{"formula": "reaction Ni(CH3CH(CH2)NC(CH3)NCH(CH3)CH3)* → Ni* + CH3CH(CH2)NC(CH3)NCH(CH3)CH3* on Ni/Si-terminated NiSi(010) (axes b < a < c)", "xc": "rev-vdW-DF2", "remark": "the barrier may be too low, as DFT didn't follow the whole path", "TS Ni···N distance (bond cleavage) [Å]": 2.59, "ν_imag of the transition state (magnitude, slab frozen) [cm-1]": 52, "transition-state net Bader charge of the adsorbate [e]": -1.48, "ZPE difference between transition state and initial state [eV]": -0.01}